DFT results

At the HISS level, a Lu atom occupying a Hf lattice site adjacent to a Lu atom occupying a Hf lattice site (Lu<sub>Hf</sub>–Lu<sub>Hf</sub>) in monoclinic hafnium dioxide (space group P2<sub>1</sub>/c, no. 14) (N↑ − N↓ equivalent to 1 μB at q = -1 and 0 μB at q = -2, higher-lying local minimum at q = -2) (remark: one charge is never the lowest (negative U); the pair isn't bound at some charges; the host also self-traps holes; such barriers missed their lab check, and real ones can be far lower) shows an E<sub>b</sub> (Marcus), hole capture, q = -2 of 0.00 eV.
At the r2SCAN level, F on O's site next to a vacancy of Ga in β-Ga2O3 (space group C2/m) (on the Ga site with 4 O neighbours at a mean 1.84 Å and the O site with 3 Ga neighbours at a mean 1.91 Å, net spin 1 μB at charge -1 and 0 μB at charge -2, in a metastable form at charge -1) (remark: from an extrapolated curve; such barriers missed their lab check, and real ones can be far lower) shows a Marcus-theory energy barrier to electron capture, initial charge -1 of 0.61 eV.
According to HSE06, a substitutional Zn atom adjacent to the Cu interstitial (Zn<sub>Si</sub>–Cu<sub>i</sub>) in silicon-I (μ<sub>tot</sub>(q = +1) = 2 μB, μ<sub>tot</sub>(q = 0) = 1 μB) (remark: the spin is unsure; the carrier changes its orbital on the way; such barriers missed their lab check, and real ones can be far lower) has a Marcus-theory energy barrier to electron capture, initial charge +1 of 2.39 eV, a ΔE<sub>b</sub> for hole capture, q = 0 (classical, from potential energy curves along the configuration coordinate) of 0.00 eV and an E<sub>b</sub> (Marcus), hole capture, q = 0 of 0.01 eV.